DFT results

Within r2SCAN+rVV10 with HSE06 band edges, a substitutional lithium impurity at the cadmium site (Li(Cd)) in Mg3CdTe4 (P-43m) (remark: further charges may be stable) is found to have a transition level above valence band (0/-1) of 0.59 eV and a transition level below conduction band (0/-1) of 2.17 eV.

A strontium vacancy defect (Vac(Sr)) in SrAl2S4 (Fddd) (Wyckoff 8b, (x, y, z) = (0.12, 0.12, 0.62)) was studied in r2SCAN with HSE06 band edges (remark: further charges may be stable), where its transition level above valence band (-1/-2) equals 1.39 eV and its transition level below conduction band (-1/-2) equals 3.43 eV.